{"compound": "a-InGaZnO4 model prepared by cooling at 270 K/ps", "system": "In atom (neighbours O at 2.09, 2.10, 2.15, 2.18 and 2.27 Å; nearest metal Ga at 3.15 Å; 2.42 Å from the defect) at an O vacancy (charge +1; the missing O was bonded to 2 In and 2 Zn; nearest metals Zn at 1.8 Å, In at 2.0 Å, Zn at 2.1 Å, In at 2.4 Å and Ga at 3.4 Å)", "method": "HSE06 on r²SCAN geometries", "remark": "not checked against measurements; a learned potential made the glass; it may ionize in a larger cell; this method's Ga and In couplings were 30 to 70% too small in two measured radicals; the isotropic part lacks core polarization; this form is never the stable one in HSE06", "isotropic hyperfine interaction with the indium-115 nucleus [MHz]": 238, "¹¹⁵In A-tensor principal value (smallest by absolute value) [MHz]": 233, "A_mid(¹¹⁵In) (hyperfine principal value of intermediate magnitude) [MHz]": 234, "¹¹⁵In A-tensor principal value (largest by absolute value) [MHz]": 247}